Relaxed structures from a DFT study of Sn on C's site next to a vacancy of C in C (Fd-3m)

They can include metastable forms and reference structures, such as a clean host or a free molecule. Learned potentials proposed many of the starting structures, and made any amorphous part.

A periodic cell (C254Sn, net moment 2 μB), relaxed in r2SCAN:
255
Lattice="-7.1201 7.1201 7.1201 7.1201 -7.1201 7.1201 7.1201 7.1201 -7.1201" pbc="T T T"
C 5.341 7.12 -5.341
C 4.452 6.231 -4.451
C 7.117 3.559 -3.559
C 5.341 5.339 -3.563
C 3.565 7.125 -3.561
C 2.671 2.671 -2.671
C 4.45 4.445 -2.676
C 8 4.451 -2.665
C 2.679 6.237 -2.673
C 6.229 6.229 -2.674
C 4.452 8.011 -2.672
C 2.669 9.792 -2.668
C 9.745 2.681 -2.62
C 7.111 1.779 -1.776
C 1.788 3.565 -1.778
C 5.338 3.554 -1.784
C 3.563 5.333 -1.79
C 7.115 5.339 -1.782
C 5.34 7.116 -1.787
C 3.56 8.899 -1.782
C 1.78 10.681 -1.776
C 10.63 1.769 -1.736
C 8.867 3.563 -1.749
C 6.225 0.89 -0.889
C 9.758 0.887 -0.857
C 0.896 2.675 -0.882
C 4.447 2.667 -0.891
C 7.99 2.67 -0.871
C 2.673 4.447 -0.891
C 6.225 4.44 -0.897
C 0.891 6.236 -0.887
C 4.449 6.212 -0.909
C 2.668 8.005 -0.898
C 7.116 0.004 0.002
C 10.674 -0.001 0.009
C 1.78 1.78 0.002
C 5.336 1.778 0.002
C 8.881 1.78 0.02
C 0 3.565 0.009
C 3.559 3.556 0
C 7.109 3.556 0.007
C 1.777 5.334 -0.002
C 5.339 5.321 -0.018
C 3.556 7.089 -0.032
C 1.772 8.895 -0.007
C 0.002 10.681 0.002
C 4.438 7.961 0.847
C 6.234 -0.881 0.889
C 9.792 -0.889 0.894
C 0.888 0.889 0.887
C 4.447 0.889 0.891
C 8.002 0.894 0.901
C 11.568 0.891 0.893
C -0.892 2.671 0.893
C 2.669 2.667 0.891
C 6.223 2.669 0.895
C 9.785 2.671 0.898
C 0.888 4.447 0.894
C 4.448 4.442 0.886
C 8.008 4.446 0.893
C -0.895 6.237 0.901
C 2.662 6.216 0.884
C 6.232 6.198 0.86
C 0.88 8.005 0.889
C -0.89 9.792 0.891
C 2.676 9.768 0.898
C 0.897 11.565 0.895
C 5.35 7.076 1.731
C 3.475 8.761 1.697
C 3.572 -1.792 1.793
C 10.683 -1.779 1.78
C 7.15 -1.748 1.778
C 1.78 -0.003 1.78
C 5.34 0.002 1.781
C 8.906 0.01 1.784
C -0.001 1.778 1.779
C 3.559 1.778 1.78
C 7.114 1.781 1.787
C 10.68 1.783 1.783
C -1.784 3.559 1.783
C 1.778 3.556 1.78
C 5.336 3.557 1.781
C 8.898 3.56 1.785
C -0.011 5.333 1.784
C 3.555 5.331 1.776
C 7.12 5.331 1.775
C -1.782 7.125 1.787
C 1.747 7.089 1.778
C -0.003 8.899 1.781
C -1.779 10.68 1.78
C 1.791 10.667 1.793
C 0.002 12.459 1.78
C 2.676 -2.677 2.693
C 9.797 -2.666 2.669
C 6.278 -2.626 2.66
C 0.887 -0.888 2.671
C 4.453 -0.889 2.674
C 8.027 -0.871 2.671
C -0.891 0.89 2.669
C 2.669 0.889 2.669
C 6.228 0.893 2.673
C 9.794 0.896 2.672
C -2.672 2.67 2.672
C 0.888 2.667 2.669
C 4.449 2.669 2.67
C 8.008 2.672 2.674
C -0.897 4.445 2.672
C 2.665 4.442 2.669
C 6.228 4.448 2.67
C -2.673 6.231 2.674
C 0.87 6.212 2.671
C 4.444 6.216 2.666
C -0.894 8.011 2.673
C 2.625 7.961 2.66
C -2.67 9.79 2.67
C 0.887 9.786 2.674
C -0.89 11.57 2.669
C 7.163 -3.511 3.571
C 1.772 -1.773 3.565
C 5.343 -1.766 3.565
C 8.918 -1.762 3.56
C -0.002 0 3.558
C 3.56 0.002 3.561
C 7.123 0.008 3.562
C -1.781 1.78 3.559
C 1.78 1.778 3.557
C 5.339 1.781 3.561
C 8.9 1.783 3.562
C -3.561 3.56 3.562
C -0.006 3.554 3.559
C 3.56 3.557 3.558
C 7.119 3.561 3.562
C -1.784 5.339 3.562
C 1.761 5.321 3.56
C 5.335 5.339 3.557
C -3.562 7.12 3.562
C -0.009 7.116 3.562
C 3.51 7.076 3.571
C -1.782 8.9 3.561
C 1.765 8.896 3.565
C -3.558 10.679 3.558
C 3.475 -3.476 3.699
C 0.89 0.89 4.446
C 4.452 0.893 4.45
C -0.892 2.667 4.448
C 2.674 2.669 4.444
C 0.882 4.44 4.447
C 4.448 4.448 4.45
C 6.216 6.242 4.438
C -0.894 9.787 4.45
C 6.313 -4.311 4.534
C 4.438 -2.626 4.5
C 8.041 -2.64 4.453
C 2.668 -0.881 4.456
C 6.233 -0.881 4.455
C 8.01 0.894 4.45
C 6.229 2.672 4.451
C -2.673 4.45 4.452
C 8.008 4.453 4.451
C -0.895 6.229 4.451
C 2.638 6.198 4.453
C 4.31 7.926 4.534
C -2.673 8.01 4.451
C 0.88 8.006 4.455
C 7.112 -5.318 5.333
C 7.126 -1.766 5.347
C 1.78 0.004 5.338
C 5.34 0.008 5.345
C 8.9 0.003 5.337
C 0.003 1.779 5.333
C 3.565 1.781 5.336
C 7.118 1.783 5.34
C -1.78 3.559 5.338
C 1.786 3.556 5.33
C 5.341 3.561 5.34
C -3.562 5.339 5.344
C -0.004 5.339 5.337
C 3.554 5.331 5.342
C 7.114 5.348 5.336
C -1.784 7.121 5.34
C 1.765 7.113 5.347
C 5.317 7.127 5.333
C -3.562 8.898 5.34
C 5.35 -3.511 5.384
C 3.556 -1.748 5.371
C 6.216 -6.217 6.219
C 4.444 -4.446 6.244
C 2.662 -2.663 6.244
C 0.891 -0.892 6.225
C 4.449 -0.871 6.249
C -0.887 0.886 6.222
C 2.679 0.894 6.224
C 6.229 0.894 6.231
C -2.667 2.666 6.229
C 0.907 2.67 6.211
C 4.452 2.672 6.229
C 8.007 2.67 6.229
C -4.446 4.445 6.239
C 2.672 4.446 6.229
C -0.886 4.451 6.222
C 6.23 4.453 6.229
C -2.671 6.232 6.229
C 0.883 6.228 6.233
C 4.444 6.223 6.238
C -4.455 8.009 6.229
C 6.232 -2.64 6.263
C 5.335 -5.336 7.122
C 3.555 -3.556 7.13
C 1.777 -1.778 7.126
C 5.339 -1.762 7.14
C 0.006 -0.007 7.107
C 3.563 0.01 7.128
C 7.115 0.003 7.122
C -1.777 1.775 7.107
C 1.798 1.78 7.102
C 5.341 1.783 7.122
C -3.548 3.547 7.132
C 0.029 3.563 7.088
C 3.563 3.56 7.12
C -5.338 5.337 7.124
C -1.776 5.347 7.113
C 1.785 5.342 7.118
C 5.339 5.338 7.122
C -3.562 7.117 7.122
C 4.448 -2.666 8.018
C 2.673 -0.889 8.013
C 0.921 0.887 7.98
C 4.45 0.896 8.015
C -0.842 2.681 7.967
C 2.677 2.671 8.006
C -2.649 4.443 8.018
C 4.452 4.45 8.011
C 0.903 4.457 8.004
C -4.446 6.222 8.015
C 6.23 6.231 8.007
C -1.642 3.644 8.817
C 3.559 -1.779 8.905
C 1.788 -0.001 8.895
C 0.043 1.769 8.851
C 3.562 1.783 8.901
C 1.788 3.564 8.896
C -0.807 0.806 9.652
C 2.669 -2.671 9.793
C 0.896 -0.897 9.786
C 2.671 0.891 9.79
C 0.902 2.675 9.786
Sn -2.226 2.225 10.236
C 1.78 -1.782 10.68
C -0.008 0.007 10.658
C 1.78 1.784 10.677
C 2.665 -0.889 11.571
C 0.877 0.903 11.558
C 1.771 0.005 12.456
C 0.886 -0.887 13.348
C -0.006 0.005 14.232

A periodic cell (C254Sn, charge -1, net moment 1 μB), relaxed in r2SCAN:
255
Lattice="-7.1201 7.1201 7.1201 7.1201 -7.1201 7.1201 7.1201 7.1201 -7.1201" pbc="T T T"
C 6.234 6.229 -6.221
C 7.116 5.341 -5.336
C 5.339 7.121 -5.337
C 6.225 4.45 -4.449
C 7.113 3.563 -3.561
C 10.632 3.602 -3.568
C 5.335 5.341 -3.561
C 2.669 2.669 -2.669
C 4.447 4.448 -2.674
C 7.989 4.469 -2.669
C 6.222 6.235 -2.671
C 4.449 8.01 -2.671
C 2.674 9.784 -2.671
C 9.749 2.72 -2.65
C 7.119 1.78 -1.781
C 1.786 3.561 -1.775
C 5.338 3.553 -1.787
C 8.867 3.591 -1.779
C 3.559 5.339 -1.784
C 7.108 5.347 -1.784
C 5.336 7.121 -1.783
C 3.56 8.897 -1.782
C 1.786 10.67 -1.783
C 10.608 1.92 -1.692
C 2.675 0.889 -0.886
C 9.799 0.919 -0.896
C 0.92 2.671 -0.858
C 4.449 2.662 -0.896
C 8.002 2.675 -0.888
C 2.672 4.448 -0.893
C 6.225 4.441 -0.902
C 4.448 6.225 -0.898
C 2.665 8.008 -0.897
C 6.228 8.009 -0.892
C 4.449 9.789 -0.892
C 0.028 -0.001 0.032
C 3.562 0 0.001
C 10.691 0.014 -0.012
C 1.798 1.781 0.019
C 5.341 1.776 -0.002
C 8.893 1.783 0.009
C 3.563 3.548 -0.009
C 0.005 3.568 0.016
C 7.116 3.556 -0.002
C 1.777 5.338 -0.006
C 5.34 5.318 -0.022
C 3.556 7.115 -0.009
C 7.12 7.114 -0.009
C 1.761 8.9 -0.019
C 5.335 8.896 -0.001
C 3.554 10.681 -0.008
C 2.672 -0.886 0.892
C 0.907 0.891 0.91
C 4.452 0.888 0.891
C 8.007 0.892 0.893
C 11.573 0.894 0.892
C -0.888 2.675 0.9
C 2.679 2.665 0.897
C 6.229 2.665 0.889
C 9.788 2.676 0.9
C 4.448 4.427 0.868
C 8.011 4.444 0.888
C 0.891 4.452 0.897
C -0.895 6.242 0.899
C 2.662 6.222 0.875
C 6.229 6.195 0.855
C 0.869 8.009 0.871
C 4.447 8.003 0.877
C 2.64 9.791 0.859
C 0.884 11.572 0.889
C 3.559 5.304 1.745
C 1.747 7.119 1.749
C 5.358 7.065 1.731
C 3.511 8.908 1.738
C 3.554 -1.772 1.78
C 1.786 0.004 1.79
C 5.341 -0.001 1.781
C 8.9 -0.001 1.777
C 0.002 1.782 1.788
C 3.565 1.779 1.785
C 7.118 1.777 1.781
C 10.68 1.781 1.783
C -1.78 3.565 1.789
C 1.781 3.556 1.783
C 5.34 3.551 1.775
C 8.901 3.557 1.784
C -0.004 5.342 1.784
C 7.125 5.325 1.772
C -1.782 7.128 1.787
C -0.007 8.901 1.777
C 1.767 10.686 1.775
C 4.43 6.181 2.615
C 6.3 7.87 2.583
C 2.628 7.99 2.621
C 4.308 9.876 2.585
C 6.217 -2.683 2.685
C 2.64 -2.638 2.67
C 0.882 -0.88 2.674
C 4.449 -0.888 2.672
C 8.008 -0.893 2.67
C 11.567 -0.89 2.669
C -0.892 0.893 2.673
C 2.674 0.891 2.677
C 6.229 0.889 2.671
C 9.789 0.889 2.669
C -2.668 2.669 2.674
C 0.889 2.67 2.674
C 4.452 2.667 2.671
C 8.009 2.666 2.671
C 2.668 4.44 2.664
C 6.232 4.441 2.666
C -0.891 4.451 2.675
C -2.671 6.237 2.678
C 0.882 6.229 2.665
C -0.893 8.013 2.672
C 0.883 9.793 2.668
C 3.488 7.033 3.421
C 7.159 7.07 3.541
C 7.109 -3.566 3.59
C 1.761 -1.761 3.561
C 5.335 -1.779 3.565
C 8.901 -1.778 3.562
C -0.006 0.006 3.562
C 3.56 0.003 3.563
C 7.118 -0.001 3.559
C 10.679 0 3.559
C -1.781 1.78 3.562
C 1.78 1.782 3.564
C 5.339 1.779 3.56
C 8.9 1.777 3.559
C -3.555 3.555 3.562
C -0.002 3.559 3.564
C 3.56 3.558 3.559
C 7.122 3.552 3.559
C -1.779 5.342 3.564
C 1.773 5.332 3.558
C 5.34 5.327 3.553
C -3.559 7.122 3.564
C -0.001 7.121 3.56
C -1.782 8.9 3.56
C 1.772 8.903 3.558
Sn 4.894 8.455 4.005
C 9.79 -0.889 4.447
C 8.008 0.888 4.447
C 6.228 2.667 4.448
C 0.887 4.448 4.449
C 4.453 4.449 4.446
C 8.027 4.431 4.45
C 2.679 6.236 4.421
C 0.892 8.014 4.447
C -0.893 9.788 4.447
C 4.448 -2.657 4.458
C 8.015 -2.662 4.453
C 2.665 -0.882 4.452
C 6.228 -0.888 4.452
C 0.888 0.893 4.452
C 4.449 0.891 4.451
C -0.891 2.67 4.452
C 2.669 2.671 4.452
C -2.668 4.449 4.452
C -4.445 6.227 4.452
C -0.889 6.231 4.452
C 6.276 6.188 4.459
C -2.67 8.01 4.451
C 6.3 -4.363 4.59
C 3.556 -1.771 5.345
C 7.12 -1.77 5.347
C 1.778 0.004 5.34
C 5.336 0.003 5.34
C 8.898 0 5.337
C -0.002 1.781 5.342
C 3.559 1.781 5.34
C 7.114 1.779 5.334
C -1.779 3.56 5.342
C 1.78 3.563 5.341
C 5.339 3.558 5.339
C -3.558 5.34 5.34
C 0.003 5.341 5.341
C 7.148 5.308 5.341
C 3.571 5.353 5.326
C -5.336 7.118 5.343
C -1.779 7.12 5.34
C 1.797 7.134 5.326
C -3.559 8.897 5.339
C 7.159 -5.32 5.39
C 5.358 -3.511 5.396
C 5.479 7.034 5.426
C 2.663 -2.655 6.239
C 0.887 -0.887 6.227
C 4.448 -0.881 6.236
C 8.007 -0.886 6.228
C 2.67 0.893 6.23
C 6.222 0.891 6.226
C 0.888 2.671 6.234
C 4.447 2.671 6.23
C 8.002 2.666 6.22
C -4.449 4.449 6.227
C -0.89 4.449 6.234
C 6.234 4.442 6.231
C 2.674 4.459 6.225
C -6.219 6.224 6.236
C -2.668 6.231 6.23
C 0.9 6.236 6.224
C 4.472 6.238 6.222
C -0.889 8.008 6.23
C 6.276 -6.238 6.273
C 4.43 -4.395 6.28
C 6.229 -2.634 6.266
C 5.34 -5.333 7.134
C 1.777 -1.774 7.123
C 5.34 -1.757 7.142
C 3.559 0.005 7.122
C 7.108 0.005 7.114
C 1.781 1.778 7.118
C 5.335 1.782 7.12
C -0.007 3.555 7.129
C 3.557 3.563 7.12
C 7.116 3.556 7.119
C -5.336 5.338 7.122
C -1.782 5.342 7.119
C 1.782 5.343 7.117
C 5.342 5.333 7.128
C 0.003 7.119 7.119
C 3.559 -3.525 7.156
C 4.448 -2.648 8.033
C 2.672 -0.886 8.013
C 0.895 0.887 8.002
C 4.447 0.894 8.013
C -0.903 2.656 8.023
C 2.664 2.671 8.012
C 6.225 2.67 8.01
C 0.886 4.447 8.014
C 4.449 4.448 8.012
C -2.675 4.457 8.003
C -0.89 6.227 8.011
C 2.674 6.235 8.002
C 3.563 -1.771 8.913
C 1.786 -0.005 8.899
C -0.012 1.751 8.907
C 3.556 1.782 8.901
C -1.804 3.552 8.909
C 1.768 3.554 8.907
C 5.336 3.559 8.901
C -0.007 5.331 8.906
C 3.557 5.341 8.897
C 2.679 -2.677 9.795
C 0.92 -0.921 9.79
C 2.669 0.89 9.792
C 0.871 2.656 9.805
C 4.447 2.67 9.791
C 2.664 4.449 9.79
C 1.798 -1.799 10.68
C 1.776 1.777 10.684
C 3.556 3.559 10.679
C 0.896 0.888 11.573

A periodic cell (C254Sn, charge -2), relaxed in r2SCAN:
255
Lattice="-7.1201 7.1201 7.1201 7.1201 -7.1201 7.1201 7.1201 7.1201 -7.1201" pbc="T T T"
C 5.34 7.121 -5.342
C 4.453 6.231 -4.452
C 7.118 3.559 -3.559
C 5.341 5.339 -3.563
C 3.566 7.126 -3.56
C 2.67 2.671 -2.671
C 4.45 4.444 -2.677
C 8.001 4.451 -2.664
C 2.681 6.238 -2.674
C 6.229 6.23 -2.674
C 4.452 8.012 -2.672
C 2.67 9.792 -2.667
C 9.745 2.691 -2.617
C 7.112 1.779 -1.776
C 1.787 3.566 -1.778
C 5.338 3.553 -1.786
C 3.564 5.332 -1.791
C 7.116 5.338 -1.783
C 5.34 7.116 -1.787
C 3.56 8.9 -1.78
C 1.78 10.681 -1.775
C 10.627 1.759 -1.736
C 8.865 3.558 -1.747
C 6.225 0.89 -0.889
C 9.756 0.892 -0.856
C 0.896 2.671 -0.882
C 4.447 2.666 -0.891
C 7.987 2.671 -0.868
C 2.672 4.446 -0.892
C 6.224 4.438 -0.898
C 0.89 6.236 -0.888
C 4.448 6.209 -0.911
C 2.668 8.004 -0.898
C 7.115 0.003 0.003
C 10.673 -0.001 0.009
C 1.782 1.782 0.003
C 5.335 1.778 0.002
C 8.878 1.779 0.022
C 0 3.566 0.009
C 3.559 3.556 0
C 7.107 3.555 0.009
C 1.777 5.334 -0.001
C 5.34 5.318 -0.021
C 3.561 7.087 -0.033
C 1.772 8.899 -0.007
C 0.003 10.681 0.001
C 4.428 7.958 0.847
C 6.235 -0.882 0.889
C 9.793 -0.888 0.894
C 0.888 0.889 0.886
C 4.447 0.888 0.891
C 8.001 0.895 0.902
C 11.568 0.891 0.891
C -0.892 2.671 0.891
C 2.67 2.666 0.892
C 6.221 2.669 0.897
C 9.785 2.671 0.898
C 0.887 4.446 0.894
C 4.448 4.443 0.886
C 8.007 4.447 0.894
C -0.896 6.238 0.902
C 2.662 6.215 0.884
C 6.227 6.196 0.857
C 0.881 8.004 0.889
C -0.889 9.792 0.891
C 2.679 9.758 0.9
C 0.9 11.564 0.897
C 5.36 7.076 1.728
C 3.478 8.758 1.7
C 10.683 -1.78 1.781
C 7.152 -1.746 1.782
C 1.78 -0.004 1.779
C 5.339 0.001 1.782
C 8.907 0.012 1.785
C -0.002 1.779 1.778
C 3.559 1.778 1.781
C 7.113 1.781 1.788
C 10.681 1.783 1.783
C -1.784 3.558 1.783
C 1.778 3.556 1.781
C 5.336 3.558 1.782
C 8.898 3.56 1.784
C -0.013 5.332 1.785
C 3.556 5.333 1.778
C 7.12 5.332 1.775
C -1.782 7.126 1.788
C 1.745 7.087 1.782
C -0.002 8.9 1.782
C -1.779 10.68 1.781
C 1.796 10.666 1.795
C 0.003 12.459 1.779
C 6.281 -2.626 2.649
C 2.625 7.958 2.649
C 2.679 -2.68 2.703
C 9.796 -2.666 2.669
C 0.886 -0.887 2.673
C 4.453 -0.892 2.675
C 8.03 -0.868 2.669
C -0.892 0.891 2.669
C 2.67 0.888 2.669
C 6.227 0.892 2.674
C 9.795 0.897 2.671
C -2.671 2.67 2.672
C 0.887 2.666 2.669
C 4.449 2.669 2.67
C 8.008 2.672 2.674
C -0.899 4.444 2.671
C 2.665 4.443 2.669
C 6.228 4.449 2.67
C -2.673 6.231 2.674
C 0.867 6.209 2.669
C 4.446 6.221 2.667
C -0.894 8.012 2.674
C -2.67 9.79 2.67
C 0.891 9.786 2.675
C -0.889 11.569 2.669
C 7.163 -3.508 3.582
C 1.772 -1.773 3.562
C 5.342 -1.771 3.564
C 8.921 -1.759 3.562
C -0.002 0.001 3.557
C 3.56 0.001 3.561
C 7.123 0.007 3.562
C -1.781 1.78 3.559
C 1.78 1.778 3.557
C 5.339 1.781 3.561
C 8.9 1.784 3.562
C -3.561 3.56 3.562
C -0.007 3.553 3.56
C 3.56 3.558 3.557
C 7.118 3.562 3.562
C -1.785 5.339 3.562
C 1.758 5.318 3.562
C 5.335 5.342 3.556
C -3.563 7.121 3.562
C -0.008 7.116 3.562
C 3.507 7.076 3.582
C -1.782 8.9 3.561
C 1.77 8.897 3.564
C -3.559 10.679 3.557
C 3.478 -3.479 3.703
C 8.043 -2.637 4.449
C 0.889 0.89 4.447
C 4.452 0.892 4.449
C -0.893 2.667 4.448
C 2.675 2.669 4.443
C 0.881 4.438 4.446
C 4.448 4.449 4.449
C 2.636 6.196 4.449
C 6.214 6.247 4.436
C -0.894 9.787 4.449
C 6.31 -4.307 4.531
C 4.428 -2.626 4.503
C 2.668 -0.882 4.456
C 6.232 -0.883 4.453
C 8.009 0.894 4.45
C 6.228 2.672 4.45
C -2.673 4.449 4.453
C 8.008 4.454 4.452
C -0.895 6.23 4.45
C 4.306 7.929 4.531
C -2.673 8.011 4.45
C 0.882 8.007 4.453
C 7.109 -5.308 5.331
C 7.126 -1.765 5.347
C 1.781 0.003 5.337
C 5.34 0.007 5.345
C 8.901 0.004 5.337
C 0.003 1.779 5.333
C 3.566 1.781 5.334
C 7.118 1.784 5.339
C -1.781 3.559 5.34
C 1.787 3.555 5.329
C 5.34 3.562 5.34
C -3.562 5.339 5.345
C -0.005 5.338 5.337
C 3.553 5.332 5.342
C 7.112 5.351 5.334
C -1.785 7.121 5.339
C 1.764 7.113 5.347
C 5.307 7.13 5.331
C -3.563 8.899 5.34
C 5.36 -3.508 5.384
C 3.561 -1.746 5.374
C 4.446 -4.447 6.239
C 2.662 -2.663 6.245
C 0.89 -0.892 6.225
C -0.888 0.887 6.224
C 2.681 0.895 6.222
C 6.229 0.894 6.231
C -2.667 2.666 6.232
C 0.91 2.671 6.209
C 4.453 2.672 6.229
C 8.006 2.668 6.228
C -4.445 4.443 6.241
C 2.673 4.447 6.228
C -0.885 4.451 6.222
C 6.23 4.454 6.23
C -2.669 6.233 6.228
C 0.883 6.228 6.232
C 4.448 6.223 6.238
C -4.455 8.009 6.23
C 6.227 -2.637 6.264
C 4.448 -0.868 6.252
C 5.335 -5.336 7.119
C 3.556 -3.557 7.127
C 1.777 -1.778 7.126
C 5.34 -1.759 7.142
C 0.006 -0.007 7.106
C 3.564 0.012 7.129
C 7.116 0.004 7.123
C -1.778 1.777 7.112
C 1.801 1.779 7.099
C 5.341 1.784 7.122
C -3.547 3.545 7.138
C 0.032 3.558 7.087
C 3.563 3.56 7.12
C -5.338 5.337 7.124
C -1.78 5.347 7.113
C 1.785 5.342 7.119
C 5.337 5.337 7.123
C -3.562 7.116 7.121
C 4.448 -2.666 8.018
C 2.672 -0.888 8.014
C 0.923 0.892 7.977
C 4.45 0.897 8.017
C -0.839 2.691 7.967
C 2.676 2.671 8.006
C -2.639 4.44 8.021
C 4.453 4.449 8.012
C 0.904 4.457 8.004
C -4.445 6.219 8.017
C 6.23 6.231 8.006
C 0.043 1.759 8.848
C -1.639 3.641 8.82
C 3.559 -1.78 8.905
C 1.787 -0.001 8.895
C 3.561 1.783 8.902
C 1.786 3.563 8.898
C -3.547 5.323 8.915
C -0.811 0.809 9.648
C 2.67 -2.671 9.794
C 0.896 -0.897 9.789
C 2.67 0.891 9.79
C 0.898 2.673 9.788
Sn -2.226 2.225 10.236
C -0.011 0.01 10.649
C 1.782 -1.783 10.678
C 1.777 1.784 10.676
C 2.665 -0.889 11.572
C 0.872 0.905 11.556
C 1.768 0.007 12.454
C 0.885 -0.887 13.347
C -0.906 0.905 13.333
C -0.008 0.007 14.23
